Computed values

1. COOH adsorbed on PF3-precovered Ru(0001) with 2.9 PF3 per nm², 1.02 nm² cell: RPBE//rev-vdW-DF2 (remark: the same calculation in rev-vdW-DF2 missed its lab check on clean surfaces) formation energy (against H2O(g), CH4(g) and H2(g)) 1.98 eV, change in adsorption energy from the clean surface (positive if weaker) 0.11 eV
2. CH adsorbed on Si-terminated tetragonal WSi2(112) precovered with 12.1 N per nm², 1.24 nm² cell: r²SCAN+rVV10//rev-vdW-DF2 (remark: the same calculation in rev-vdW-DF2 missed its lab check on clean surfaces; the surface itself rearranges; the layer rearranges into a higher form than its reference, and a lower one may exist; the layer has a lower arrangement that the search missed; may include a further rebuilding of the surface) formation energy (against CH4(g) and H2(g)) 0.92 eV, change in adsorption energy from the clean surface (positive if weaker) 0.11 eV
3. atomic H adsorbate on the Al termination of Al3Ti(110) after preadsorption of CH3 to a surface density of 8.6 per nm², 1.4 nm² cell: RPBE//rev-vdW-DF2 (remark: the same calculation in rev-vdW-DF2 missed its lab check on clean surfaces; the surface itself rearranges; the layer rearranges into a lower form than its reference; the layer is metastable) formation energy (against H2(g)) -0.10 eV, change in adsorption energy from the clean surface (positive if weaker) -0.11 eV
4. SiH3 adsorbed on Si-terminated NbSi2(10-12) precovered with 16.3 F per nm², 1.53 nm² cell: RPBE//rev-vdW-DF2 (remark: the same calculation in rev-vdW-DF2 missed its lab check on clean surfaces; the surface itself rearranges; the layer rearranges into a higher form than its reference, and a lower one may exist; the layer has a lower arrangement that the search missed; may include a further rebuilding of the surface) formation energy (against SiH4(g) and H2(g)) 1.24 eV, change in adsorption energy from the clean surface (positive if weaker) 1.64 eV
5. Al(N(CH3)2)(hfac) adsorbed on Al/Cu-terminated θ-CuAl2(101), hfac: hexafluoroacetylacetonate: r²SCAN+rVV10//rev-vdW-DF2 (remark: the same calculation in rev-vdW-DF2 missed its lab check) formation energy (against Al(s), CH4(g), NH3(g), H2O(g), HF(g) and H2(g)) 7.93 eV
6. C2H5 on the Ir(111) surface at a hexafluoroacetylacetonate precoverage of 1.9 nm⁻², 1.61 nm² cell, hfac: hexafluoroacetylacetonate: optB88-vdW//rev-vdW-DF2 (remark: the same calculation in rev-vdW-DF2 missed its lab check on clean surfaces) formation energy (against CH4(g) and H2(g)) 0.71 eV
7. N_O defect in a-Ga-Zn-O (Ga/Zn = 1/2), mean over 3 sites with 4 Zn around the defect's anion, Fermi level at the conduction band minimum, against ½N2 and ½O2: HSE06 hybrid DFT (remark: a learned potential made the glass; not checked against measurements, and a related check on crystals missed; a single hole may be bound too weakly) formation energy (charge 0) 4.67 eV
8. interstitial O in amorphous In-Ga-Zn-O with an In:Ga:Zn atomic ratio of 3:1:2, at a site where it rests at charge 0 as a peroxide ion, with O bonded to Zn at 1.99 Å, In at 2.29 Å, In at 2.36 Å, and O bonded to In at 2.15 Å, In at 2.48 Å, Fermi level at the conduction band minimum, against ½O2: r2SCAN meta-GGA (remark: a learned potential made the glass; not checked against measurements, and a related check on crystals missed; a single hole may be bound too weakly; one site in one model) formation energy (charge -1) 0.32 eV
9. interstitial O in amorphous In-Ga-Zn oxide (In:Ga:Zn = 1:1:4), at a site where it rests at charge 0 as a peroxide ion, with O bonded to Zn at 2.00 Å, In at 2.20 Å, and O bonded to Zn at 1.97 Å, Zn at 1.99 Å, Fermi level at the conduction band minimum, against ½O2: DD-PBE0 (remark: a learned potential made the glass; not checked against measurements, and a related check on crystals missed; a single hole may be bound too weakly; one site in one model; includes a lasting rearrangement of the glass; a lower form of another sort isn't counted) formation energy (charge -1) -0.36 eV
10. surface-bound SiFN(CH3)2 on (210)-oriented HfSi (silicon termination, axial lengths b < c < a): RPBE//rev-vdW-DF2 (remark: the same calculation in rev-vdW-DF2 missed its lab check) formation energy (against CH4(g), NH3(g), SiH4(g), HF(g) and H2(g)) 0.55 eV
11. interstitial oxygen near the interface between amorphous Al2O3 and bixbyite In2O3(001), 0.0 Å into the amorphous Al2O3 from interface 2, bonded to 2 Al + 1 O at charge +2, bonded to 4 In at charge -2, Fermi level at the VBM of bixbyite In2O3, against O2 molecules: HSE06 hybrid DFT (remark: one site in one model; the defect moves or rebonds away from this site; not checked against measurements) formation energy (charge -2) 6.58 eV
12. Pt(CO)/PtSi(011) (b < a < c setting, Si-terminated) with 15.8 Si/nm² preadsorbed, 1.58 nm² cell: RPBE//rev-vdW-DF2 (remark: the same calculation in rev-vdW-DF2 missed its lab check on clean surfaces; the surface itself rearranges; the search may have missed a lower arrangement of the layer) formation energy (against Pt(s), CH4(g), H2O(g) and H2(g)) 0.37 eV, change in adsorption energy from the clean surface (positive if weaker) -0.70 eV
13. Ga-on-As substitution close to the interface of a pseudomorphic In0.5Ga0.5As layer on InP(001), 1.0 Å into the In0.5Ga0.5As from interface 1, at a site bonded to 1 Ga + 3 In, Fermi level at the VBM of In0.5Ga0.5As, against α-Ga and grey As: r2SCAN meta-GGA (remark: one site in one model; not converged with the cell's size; not checked against measurements) formation energy (charge +1) 2.24 eV, formation energy (charge 0) 2.04 eV
14. SiH2Cl adsorbed on Co/Si-terminated CoSi(100) precovered with 1.9 (EtCp) per nm², 1.56 nm² cell: optB88-vdW//rev-vdW-DF2 (remark: the same calculation in rev-vdW-DF2 missed its lab check on clean surfaces) formation energy (against SiH4(g), HCl(g) and H2(g)) -2.05 eV
15. interstitial O atom in the vicinity of the a-Al2O3/a-In3GaZn2O8 interface, 1.3 Å into the amorphous Al2O3 from interface 1, bonded to 2 O at charge +2, bonded to 3 Al at charge -2, Fermi level at the VBM of amorphous In3GaZn2O8, against O2 molecules: HISS (remark: one site in one model; includes a wider rearrangement of the stack; not checked against measurements) formation energy (charge +1) -0.44 eV
16. SiHCl2 on Si-terminated CoSi2(111) with 0.7 iPr-DAD nm⁻² preadsorbed, 1.49 nm² cell, iPr-dad: 1,4-diisopropyl-1,4-diazabutadiene: optB88-vdW//rev-vdW-DF2 (remark: the same calculation in rev-vdW-DF2 missed its lab check on clean surfaces) formation energy (against HCl(g), SiH4(g) and H2(g)) -2.91 eV
17. Si vacancy near the interface of a HfO2/SiO2 stack on Si(110), 0.6 Å into the Si from interface 4, the lower (110) face of Si against SiO2, at a site bonded to 1 O + 3 Si, Fermi level at the VBM of Si, against Si: HSE06 hybrid DFT (remark: one site in one model; includes a wider rearrangement of the stack; not converged with the cell's size; not checked against measurements) formation energy (charge +2) 2.69 eV, formation energy (charge +1) 3.01 eV
18. V_O near the SiO2/relaxed Si0.75Ge0.25(001) interface, 0.0 Å into the amorphous SiO2 from interface 1, at a site bonded to 2 Si, Fermi level at the VBM of Si0.75Ge0.25, against O2 molecules: HSE06 hybrid DFT (remark: one site in one model; not checked against measurements) formation energy (charge 0) 4.50 eV
19. interstitial oxygen near the interface between SiO2 and Si(111), 2.9 Å into the amorphous SiO2 from interface 1, bonded to 1 O + 1 Si at charge 0, bonded to 2 Si at charge -2, Fermi level at the VBM of Si, against O2 molecules: HISS (remark: one site in one model; includes a wider rearrangement of the stack; not checked against measurements) formation energy (charge -2) 2.26 eV
20. H interstitial near the interface of pseudomorphic Al0.5Ga0.5N with GaN(0001), 2.7 Å into the GaN from interface 1, the Ga face, (0001), of GaN against Al0.5Ga0.5N, bonded to 1 N at charge +1, bonded to 3 Ga at charge -1, Fermi level at the VBM of GaN, against H2 molecules: HSE06 hybrid DFT (remark: one site in one model; not checked against measurements) formation energy (charge 0) 3.02 eV, formation energy (charge -1) 5.04 eV
21. interstitial O atom in the vicinity of the a-Al2O3/a-InGaZnO4 interface, 0.5 Å into the amorphous InGaZnO4 from interface 2, bonded to 1 O + 1 Zn at charge +2, bonded to 1 Al + 2 In + 1 Zn at charge -2, Fermi level at the VBM of amorphous InGaZnO4, against O2 molecules: HISS (remark: one site in one model; not converged with the cell's size; its depth differs with its charge; not checked against measurements) formation energy (charge -1) 3.46 eV
22. Rh(100) with adsorbed cyclo-CCCHCH(O)CH: r²SCAN+rVV10//rev-vdW-DF2 (remark: the same calculation in rev-vdW-DF2 missed its lab check) formation energy (against H2O(g), CH4(g) and H2(g)) 6.32 eV
23. interstitial hydrogen close to the interface between HfO2 and GaN(0001), 1.3 Å into the amorphous HfO2 from interface 1, the Ga face, (0001), of GaN against HfO2, bonded to 1 O at charge +1, bonded to 2 Hf at charge -1, Fermi level at the VBM of GaN, against H2 molecules: HISS (remark: one site in one model; not checked against measurements) formation energy (charge +1) -3.39 eV
24. interstitial hydrogen near the interface between Al2O3 and Ge(001), 0.5 Å into the amorphous Al2O3 from interface 2, the lower (001) face of Ge against Al2O3, bonded to 1 O at charge +1, bonded to 1 O at charge -1, Fermi level at the VBM of Ge, against H2 molecules: HSE06 hybrid DFT (remark: one site in one model; the H stays a proton, with its electrons on the stack's own atoms; not converged with the cell's size; not checked against measurements) formation energy (charge -1) 0.45 eV
25. near-interfacial B_i defect in a SiO2/Si3N4 stack, 1.1 Å into the amorphous Si3N4 from interface 2, bonded to 1 N + 2 O at charge +3, bonded to 1 N + 1 O + 1 Si at charge -1, Fermi level at the VBM of amorphous Si3N4, against α-rhombohedral B: r2SCAN meta-GGA (remark: one site in one model; includes a wider rearrangement of the stack; not converged with the cell's size; not checked against measurements) formation energy (charge -1) 3.37 eV
26. interstitial O in amorphous In-Ga-Zn-O with an In:Ga:Zn atomic ratio of 2:3:1, at a site where it rests at charge 0 as a peroxide ion, with O bonded to Ga at 2.09 Å, In at 2.26 Å, In at 2.42 Å, and O bonded to In at 2.18 Å, In at 2.28 Å, Fermi level at the conduction band minimum, against ½O2: DD-PBE0 (remark: a learned potential made the glass; not checked against measurements, and a related check on crystals missed; a single hole may be bound too weakly; one site in one model; includes a lasting rearrangement of the glass; a lower form of another sort isn't counted) formation energy (charge -1) -0.29 eV
27. SiHCl2 adsorbate on the silicon-terminated (10-12) face of TaSi2 already covered by 11.8 additional silicon atoms per square nanometer, 1.53 nm² cell: rev-vdW-DF2 (remark: this method missed its lab check on clean surfaces) formation energy (against HCl(g), SiH4(g) and H2(g)) -2.54 eV
28. SiH3 adsorbed on Si-terminated NiSi2(111) precovered with 8.7 Cl per nm², 1.15 nm² cell: RPBE//rev-vdW-DF2 (remark: the same calculation in rev-vdW-DF2 missed its lab check on clean surfaces; the surface itself rearranges; the layer rearranges into a higher form than its reference, and a lower one may exist; an adsorbed state may be short-lived) formation energy (against SiH4(g) and H2(g)) 1.61 eV, change in adsorption energy from the clean surface (positive if weaker) 1.90 eV
29. O_i in a-In2O3, at a site where it rests at charge 0 as a peroxide ion, with O bonded to In at 2.16 Å, In at 2.22 Å, and O bonded to In at 2.11 Å, In at 2.33 Å, In at 2.53 Å, Fermi level at the conduction band minimum, against ½O2: DD-PBE0 (remark: a learned potential made the glass; not checked against measurements, and a related check on crystals missed; a single hole may be bound too weakly; one site in one model) formation energy (charge -1) 0.18 eV
30. interstitial Cl in a-InGaZnO4 at a reduced density of 4.75 g/cm³, at a site where it rests at charge -1 as a chloride ion, with Cl bonded to Zn at 2.25 Å, Fermi level at the conduction band minimum, against ½Cl2: r2SCAN meta-GGA (remark: a learned potential made the glass; not checked against measurements; one site in one model) formation energy (charge -1) -2.01 eV
31. Hf(CpH)CpCl adsorbed on Hf/N-terminated HfN(100): rev-vdW-DF2 (remark: this method missed its lab check) formation energy (against Hf(s), CH4(g), HCl(g) and H2(g)) 6.55 eV
32. Ni(tmeda)(C2H4)Cl adsorbed on Al-terminated NiAl(100), tmeda: tetramethylethylenediamine: rev-vdW-DF2 (remark: this method missed its lab check; a bond is so stretched that an adsorbate may be little more than its pieces; some starts fell apart, so it may be short-lived) formation energy (against Ni(s), CH4(g), NH3(g), HCl(g) and H2(g)) 4.10 eV